First-principles data

Q: What does HSE06 on r²SCAN geometries give for an O atom (bonded to 1 In, 1 Ga and 1 Zn; 3.28 Å from the defect) at an O vacancy (charge 0; the missing O was bonded to 1 In, 1 Ga and 1 Zn; nearest metals Ga at 1.6 Å, Zn at 1.6 Å, In at 2.0 Å, In at 3.5 Å and Ga at 3.6 Å) in amorphous oxide with a metal composition of In:Ga:Zn = 2:1:2 (remark: such values missed their lab check; a learned potential made the glass; the sign means little, as η is near 1)?
A: The ¹⁷O QCC (C_Q) is 3.98 MHz.

Q: What does r²SCAN on r²SCAN+rVV10 geometries give for a C atom (bonded to O and Ru; one of 3 alike) of intact adsorbed tricarbonyl(2,3-dimethylbutadiene)ruthenium on hydroxylated monoclinic HfO2(-111), with 2.3 terminal OH and 2.3 bridging OH per nm² (coverage 0.76 per nm²) (remark: less sure, as electrons probably drifted into a level that the hole pulls down)?
A: The q$_{Bader}$(C) with the core hole (hole charge included) is 0.38 e and the extra electrons in the adsorbate's Bader volumes with the core hole relative to the ground state (overestimate of charge transfer) is 0.11.

Q: What does RPBE on r²SCAN+rVV10 geometries give for a shorted FeCAP made of (111)-oriented Pca21 Hf$_{0.5}$Zr$_{0.5}$O$_{2}$ and Ru(0001) electrodes (6 cation planes thick, ordered alloy, hcp Ru strained to fit the film, abrupt single-domain model, polarization counted from cubic fluorite, with La in place of all the outermost cations and 1/2 O removed for each outermost cation at its top interface) (remark: not checked against measurements; such voltages were far off in lab checks, mostly with the wrong sign)?
A: The built-in voltage (Φ$_{Bn}$,top − Φ$_{Bn}$,bottom)/q at D = 0 is 0.47 V.

Task: estimate the rev-vdW-DF2 result for solid Ti(C11H19O4)2(NMe2)2 (C11H19O4 has SMILES CC(C)(C)OC(=O)C=C([O-])OC(C)(C)C) (molecular crystal, space group P$\bar{1}$, Z = 4 in the primitive cell).
Answer: ρ$_{calc}$ 1.165 g/cm3

Task: estimate the transition-state theory on r²SCAN+rVV10 (no better than guessing on published processes) result for the initial uptake of MoCl5 after the inhibitor thiophene (100 Pa; a layer with a one-molecule gap in each cell wherever it stays) on adsorbate-free TiN(100) paired with non-crystalline SiO$_{2}$ bearing 4.1 OH per square nanometre (precursor gas at 10 Pa) (remark: this method missed its lab check on sticking probabilities; first steps on ideal surfaces, not a film's selectivity; one patch of a glass that a learned potential made; the slab has a lower form; this approach missed its lab check on selectivity; uptake on SiO2 may be too low; uptake on TiN(100) is rough).
Answer: decimal log of the ratio of uptake rates on TiN(100) and on SiO$_{2}$ at 250 °C 1.0, decimal log of the ratio of uptake rates on TiN(100) and on SiO$_{2}$ at 400 °C 1.8 and decimal log of the ratio of uptake rates on TiN(100) and on SiO$_{2}$ at 550 °C 2.2

Q: What does ωB97X-D3(BJ) give for gaseous SiH3(NsBu2)⁺ (doublet, cation of: (di-sec-butylamino)silane (DSBAS))?
A: The net Hirshfeld charge on the Si atom is 0.43 e, the Hirshfeld charge on each terminal H atom bonded to the central Si is -0.04 e, the Hirshfeld charge on the di-sec-butylamido ligand is 0.68 e, the integrated spin density on the Si atom (Hirshfeld partitioning) is 0.04, the Hirshfeld atomic spin population of each lone hydrogen atom on the central silicon is 0 and the Hirshfeld spin population on the di-sec-butylamido ligand is 0.92.

Q: What does rev-vdW-DF2 give for S on Se's site in free-standing monolayer 2H-WSe2 (remark: a lower bound, as the guest's own compounds aren't counted; not checked against measurements)?
A: The formation energy of the neutral defect (W-rich, S from α-S) is -1.24 eV and the formation energy of the neutral defect (Se-rich, S from α-S) is -0.50 eV.

Q: What does HSE06 on r²SCAN+rVV10 geometries give for zinc blende AlN with Mg on 25% of the cation sites and Mo on 8.33% of the cation sites (stress-free, one quasi-random Al32Mg12Mo4N48 cell) (remark: this method missed its lab check)?
A: The calculated electronic band gap (counting any defect levels) is 1.72 eV.

Task: estimate the rev-vdW-DF2 result for SiH$_{2}$CH$_{2}$CHCH$_{2}$* decomposition to CH$_{2}$CHCH$_{2}$* + SiH$_{2}$* on an Si-terminated PtSi(011) slab with axes labelled so that b < a < c (remark: this method missed its lab check).
Answer: activation energy from the adsorbed reactant 0.79 eV

Q: What does transition-state theory on rev-vdW-DF2//r²SCAN+rVV10 give for the reaction C6H13S* + H2O → HexSH + OH* at a full inhibitor layer of hexanethiol (bound by HexSH → C6H13S* + ½ H2; 6.1 per nm²) on bare (110) face of tungsten (lateral cell area 1.48 nm², under 10 Pa of gas) (remark: r2SCAN+rVV10 missed its lab check on layers' densities and losses; a higher saddle may lie on the way; an unconfirmed saddle; the reference surface relaxed to a lower form; the saddle may be that of another motion; with estimated vibrations)?
A: The log10(k$_{rev}$/s⁻¹) at 250 °C is 12.2 and the log10 of the probability of reaction per gas-surface collision at 250 °C is -16.7.

Task: estimate the r²SCAN ΔSCF on r²SCAN+rVV10 geometries result for a Sn atom (bonded to 4 N, and to N of the surface) of intact adsorbed Sn(NMe2)4 on a-Si$_{3}$N$_{4}$ with 4.3 NH$_{2}$ sites and 4.3 NH sites per nm² of surface (adsorbate coverage of 0.86 per nm²) (remark: not checked against measurements; one small patch, and a learned potential made the glass; the surface is metastable, as it has a lower form; partly dissociated, with a bond stretched by over 18%; a bond of the surface opens).
Answer: initial-state part of the Sn 3d5/2 shift (relative to Sn bonded to 4 N in gaseous Sn(NMe2)4) 0.52 eV

Task: estimate the RPBE on r²SCAN geometries result for migration of the Mn interstitial in tetragonal dimolybdenum nitride (Mo$_{2}$N) [I4$_{1}$/amd].
Answer: Mn magnetic moment at the saddle point 0.49 μ_B

Task: estimate the r²SCAN-D4//ωB97X-D3(BJ) result for gaseous ZnEt(NHtBu) (name: (tert-butylamido)(ethyl)zinc) (remark: not checked against measurements).
Answer: ionization energy without geometry relaxation 7.58 eV and adiabatic ionisation energy 7.38 eV

Q: What does CCSD(T)//ωB97X-D3(BJ) give for the gas-phase dissociative electron attachment e⁻ + WCl2(OH) → WCl(OH)⁻ + Cl (remark: not checked against measurements)?
A: The thermochemical threshold E$_{th}$(0 K) is 2.93 eV.

Q: What does ωB97X-D3(BJ) give for gaseous TeMe(SH)⁻ (doublet, anion of: methyl(sulfanyl)tellurium)?
A: The tellurium–carbon distance is 2.143 Å, the tellurium–sulfur distance is 2.917 Å and the C-Te-S bond angle is 84 °.

Task: estimate the r²SCAN-D4//ωB97X-D3(BJ) result for the gas-phase dissociative ionization e⁻ + LiCp → Li + Cp⁺ + 2 e⁻ (remark: not checked against measurements).
Answer: thermochemical threshold E$_{th}$(0 K) 11.66 eV

Task: estimate the HSE06-D3(BJ)//r²SCAN+rVV10 result for the reaction OH* + BuPO3H2 → O2P(OH)Bu* + H2O (BuPO3H2 = butylphosphonic acid) on wurtzite CoO(0001) with 5.7 bridging OH per nm² (a model of cobalt's native oxide) (1.40 nm² cell) (remark: not checked against measurements).
Answer: reaction energy to the adsorbed products, relative to the separated reactants -2.76 eV, ΔE$_{rxn}$ (separated reactants → separated products) -1.47 eV and product desorption energy 1.29 eV

Task: estimate the r²SCAN+rVV10 result for Ti-doped m-HfO$_{2}$ (P21/c), 6.25 cat% Ti (in-plane lattice fixed to the polar phase's (001) plane at +2% biaxial strain, most stable orientation of this phase, one Hf$_{30}$Ti$_{2}$O$_{64}$ special quasirandom structure).
Answer: mean Born dynamical charge of Ti 5.09 e, mean Born dynamical charge of Hf 5.16 e and mean Born dynamical charge of O -2.58 e

Task: estimate the HSE06 on r²SCAN+rVV10 geometries result for polar orthorhombic (Pca21) ZrO2 with Ge on 6.25% of the cation sites ((001) film at -1% biaxial strain, one quasi-random Zr30Ge2O64 cell, uniform polarization reversal with the polar and spacer layers swapping roles).
Answer: calculated electronic band gap (at the transition state) 5.63 eV

Q: What does DD-PBE0 give for interstitial O in amorphous In-Zn-O with an In/Zn atomic ratio of 2/1 (at a site where it rests at charge 0 as a peroxide ion, with O bonded to In at 2.18 Å, In at 2.28 Å, In at 2.38 Å, In at 2.59 Å, and O bonded to In at 2.23 Å, In at 2.33 Å, In at 2.49 Å) (remark: a learned potential made the glass; not checked against measurements, and a related check on crystals missed; a single hole may be bound too weakly; one site in one model; a lower form of another sort isn't counted)?
A: The effective electron correlation energy (U) is -0.79 eV.

Q: What does r²SCAN+rVV10 give for wurtzite-type GaN with magnesium substituted on 4.17% and titanium on 4.17% of the cation sites (stress-free, Ga$_{44}$Mg$_{2}$Ti$_{2}$N$_{48}$ SQS supercell, one configuration)?
A: The effective coordination number of Ga is 4.0, the mean bond length around Ga is 1.945 Å, the effective coordination number of Mg is 4.0, the mean bond length around Mg is 2.040 Å, the effective coordination number of Ti is 4.0 and the mean bond length around Ti is 1.926 Å.

Q: What does r²SCAN+rVV10 give for the band of the rock of CH3 bonded to N (mixed with the symmetric N-C stretch of CH3 bonded to N; the 5th highest in wavenumber of 5 such; one mode per cell) at the reacting site after the step O-H* + SiMe2(NMe2)2 → O-SiMe(NMe2)2* + CH4 on hydroxylated (101) face of α-cristobalite SiO$_{2}$ with 4.9 OH nm⁻² present as single silanols (lateral cell size 1.6 nm²) (remark: such values missed their lab check in r2SCAN+rVV10; the product may have lower forms)?
A: The harmonic normal-mode frequency is 1020 cm⁻¹ and the harmonic wavenumber with deuterium substituted for hydrogen is 856 cm⁻¹.

Task: estimate the ωB97M-V/SMD//B3LYP-D4 result for the aqueous Si(OSiH$_{3}$)$_{2}$F-OSiH$_{3}$ + H$_{3}$PO$_{4}$ reaction (Si–O cleavage, SiO$_{2}$ cluster model) (associative pathway, 3 additional explicit waters, etchant concentration 1 mol/L) (remark: this method missed its lab check).
Answer: electronic energy of the post-reactive complex measured from the reactants at infinite separation -32.5 kJ mol⁻¹

Task: estimate the r²SCAN+rVV10 result for a freestanding corundum-type Al$_{2}$O$_{3}$ (α phase, R$\bar{3}$c) nanosheet with (01$\bar{1}$2) faces and a thickness of 7 cation layers (hkl relative to a 4.8 Å × 4.8 Å × 13.0 Å cell, unpassivated) (remark: not checked against measurements).
Answer: average bond length d$_{avg}$ in cation layer 1 counted from the side where the vacuum level is higher 1.785 Å, average bond length d$_{avg}$ in cation layer 2 counted from the side where the vacuum level is higher 1.891 Å, average bond length d$_{avg}$ in cation layer 3 counted from the side where the vacuum level is higher 1.897 Å, average bond length d$_{avg}$ in cation layer 4 counted from the side where the vacuum level is higher 1.900 Å, average bond length d$_{avg}$ in cation layer 5 counted from the side where the vacuum level is higher 1.891 Å and average bond length d$_{avg}$ in cation layer 6 counted from the side where the vacuum level is higher 1.910 Å